First-principles data

[DD-PBE0 on HSE06 geometries] aluminium nitride, Sb-for-N substitution, charge +1, spin 1/2, about C3v symmetry, nucleus: N with 4 Al at 1.87 to 1.90 Å, 3.07 Å from the atom with the most spin, mean of 3 alike: isotropic hyperfine parameter A_iso of ¹⁴N = 13.0 MHz, ¹⁴N anisotropic hyperfine constant b (A∥ = a + 2b) = 3.92 MHz, ¹⁴N nuclear quadrupole coupling constant = 0.41 MHz, ∫(ρ↑ − ρ↓) dV over the atom's Voronoi cell = 0.076 electrons